Sr2InTaO6 in Fm-3m, on the lattice of Sr2FeTaO6
functional: HSE06
mean distance to the nearest neighbour: 2.116 Å
mean distance from the In site to its 6 nearest neighbours: 2.045 Å

ordered Ba2Zn0.5Cd0.5 in Cmmm, #65, (001) biaxial strain, ε = -3%
functional: r2SCAN
volume: 44 Å³/atom

ordered CdAs1.25P0.75 in P2, #3
functional: r2SCAN
shear modulus (Hill average): 24.35 GPa
Young's modulus (Hill average): 62.35 GPa
highest zone-centre vibration of the computed cell: 371.4 cm⁻¹
energy of mixing from CdAs2 and CdP2 in the I4122 structure: 18.09 meV/atom
Poisson's ratio (Hill average): 0.280
longitudinal speed of sound in a polycrystal: 3.906 km/s

CdGeSe2 in P4/mmm, #123
functional: HSE06
elastic constant C33: 144.2 GPa
elastic constant C44: 27.77 GPa
Poisson's ratio (Hill average): 0.264
longitudinal speed of sound in a polycrystal: 4.284 km/s
transverse speed of sound in a polycrystal: 2.425 km/s
elastic Debye temperature: 284.2 K

As3PS6 in P21, #4
functional: rVV10
mean electron effective mass: 1.15 m_e

Ni2AuCd in P4/mmm
functional: HSE06
calculated band gap: 0.0 eV

silver dicyanamide in Pnma, #62, uniaxially strained by -2% along [001]
functional: GW (G₀W₀@PBE)
calculated smallest direct gap: 5.561 eV

Ta2Li in P21/m, #11, at p = 10 GPa
functional: PBEsol
volume: 16 Å³/atom